Simulation summary

methyl-terminated amorphous SiO2 with residual OH (2.8 Si-CH3 and 1.4 OH per nm²), a model of SiOCH, reaction OH* + MeSH → SMe* + H2O (MeSH = methanethiol), in-plane cell area 1.45 nm², pressure of the gas 10 Pa by transition-state theory on rev-vdW-DF2//r2SCAN+rVV10 (remark: this method missed its lab check on sticking probabilities; one patch of a glass that a learned potential made; the slab may have a lower form; with estimated vibrations) → log10(r_net / s⁻¹) per site at 150 °C, competing reactions neglected -12.6, log10(r_net / s⁻¹) per site at 250 °C, competing reactions neglected -10.2, log10(r_net / s⁻¹) per site at 350 °C, competing reactions neglected -8.6, log10(r_net / s⁻¹) per site at 450 °C, competing reactions neglected -7.4